{"formula": "glassy InGaZnO4", "case": "O atom (bonded to 2 Ga and 2 Zn; 3.72 Å from the defect) at interstitial H (charge -1; as H on metal; nearest metals In at 1.9 Å, Ga at 2.0 Å, Zn at 2.6 Å, Ga at 3.1 Å and Zn at 3.4 Å)", "xc": "r²SCAN", "remark": "not checked against measurements; a learned potential made the glass; usually not the lowest form at this charge; without the cell's charged background, about 0.2 eV higher per unit of positive charge; with the core hole its sign may differ", "initial-state O 1s core-level binding energy shift relative to the O average in the defect-free film [eV]": 0.34, "initial-state O 1s core-level binding energy shift relative to the same atom in the defect-free structure [eV]": 0.34}
{"formula": "amorphous In2O3", "case": "O atom (bonded to 3 In; 3.05 Å from the defect) at an O vacancy (charge 0; the missing O was bonded to 4 In; nearest metals In at 1.6 Å, In at 2.1 Å, In at 2.1 Å and In at 2.7 Å)", "xc": "r²SCAN", "remark": "not checked against measurements; a learned potential made the glass; it may ionize in a larger cell; with the core hole its sign may differ", "initial-state O 1s core-level binding energy shift relative to the O average in the defect-free film [eV]": -0.28, "initial-state O 1s core-level binding energy shift relative to the same atom in the defect-free structure [eV]": -0.22}